{"formula": "Ca4As2S", "sg": "I-42d", "case": "(112) surface", "xc": "r2SCAN meta-GGA", "remark": "may be polar", "surface energy [J/m²]": 0.75}
{"formula": "ScAl2F9 (scandium aluminum fluoride)", "sg": "P-3m1, No. 164", "case": "(10-10) surface", "xc": "r2SCAN meta-GGA", "surface energy [J/m²]": 0.82}
{"formula": "Ba4OF6 (0 0 1) surface", "sg": "P-42m, No. 111", "xc": "r2SCAN meta-GGA", "surface energy [J/m²]": 0.37}
{"formula": "KBiP2S6 (1 0 -2) surface", "sg": "P2_1, No. 4", "xc": "r2SCAN+rVV10", "surface energy [J/m²]": 0.32}
{"formula": "In4SeS5 (1 2 1) surface", "sg": "Pmmn, No. 59", "xc": "r2SCAN meta-GGA", "surface energy [J/m²]": 0.32}
{"formula": "ullmannite-type PdSbS (1 0 0) surface", "xc": "r2SCAN meta-GGA", "surface energy [J/m²]": 0.49}
{"formula": "In2SbP (1 0 2) surface", "sg": "I-42d, No. 122", "xc": "r2SCAN meta-GGA", "surface energy [J/m²]": 0.55}
{"formula": "Fe2Ni intermetallic", "sg": "P-3m1, No. 164", "case": "(01-12) surface", "xc": "r2SCAN meta-GGA", "surface energy [J/m²]": 2.33}
{"formula": "MgB3O3(OH)5·5H2O (0 1 -1) surface", "sg": "P-1, No. 2", "xc": "r2SCAN+rVV10", "surface energy [J/m²]": 0.44}
{"formula": "B20 RuSi (2 1 0) surface", "xc": "r2SCAN meta-GGA", "surface energy [J/m²]": 2.46}
{"formula": "PbTi(BO3)2 (0001) surface", "sg": "R-3, No. 148", "xc": "r2SCAN+rVV10", "remark": "may be polar", "surface energy [J/m²]": 1.71}
{"formula": "MgAs2 (magnesium arsenide)", "sg": "Pna2_1, No. 33", "case": "(0 1 1) surface", "xc": "r2SCAN meta-GGA", "remark": "may be polar", "surface energy [J/m²]": 0.63}
{"formula": "Na2ZrGe2O7", "sg": "P-1", "case": "(1-10) surface", "xc": "r2SCAN meta-GGA", "surface energy [J/m²]": 0.80}
{"formula": "SrY2Te4", "sg": "P2/m", "case": "(110) surface", "xc": "r2SCAN+rVV10", "surface energy [J/m²]": 0.57}
{"formula": "Ca4ZrN4", "sg": "P-1", "case": "(011) surface", "xc": "r2SCAN+rVV10", "surface energy [J/m²]": 1.30}
{"formula": "NaCaP", "sg": "F-43m", "case": "(331) surface", "xc": "r2SCAN+rVV10", "remark": "may be polar", "surface energy [J/m²]": 0.73}
{"formula": "CaZrGeO5", "sg": "P-1", "case": "(110) surface", "xc": "r2SCAN meta-GGA", "surface energy [J/m²]": 0.87}
{"formula": "SrMg(CO3)2", "sg": "R-3", "case": "(10-14) surface", "xc": "r2SCAN meta-GGA", "surface energy [J/m²]": 0.50}
{"formula": "Hf6NiGa2 intermetallic", "sg": "P-62m, No. 189", "case": "(11-20) surface, spin polarisation off", "xc": "r2SCAN meta-GGA", "surface energy [J/m²]": 1.98}
{"formula": "Zn2VO4 (zinc vanadium oxide)", "sg": "P4_122, No. 91", "case": "(0 0 1) surface", "xc": "r2SCAN meta-GGA", "surface energy [J/m²]": 0.99}
{"formula": "Pd2Ag5Au2 intermetallic", "sg": "P-1, No. 2", "case": "(0 0 1) surface", "xc": "r2SCAN meta-GGA", "surface energy [J/m²]": 1.01}
{"formula": "Cu6Ga5 intermetallic", "sg": "Cm, No. 8", "case": "(4 0 1) surface", "xc": "r2SCAN meta-GGA", "surface energy [J/m²]": 0.79}
{"formula": "Pb3CdSe4 (lead cadmium selenide)", "sg": "Pm-3m, No. 221", "case": "(2 1 1) surface", "xc": "r2SCAN+rVV10", "remark": "perhaps lowered by a distortion", "surface energy [J/m²]": 0.39}
{"formula": "TiMn2 intermetallic", "sg": "P6_3/mmc, No. 194", "case": "(0001) surface", "xc": "r2SCAN meta-GGA", "surface energy [J/m²]": 2.55}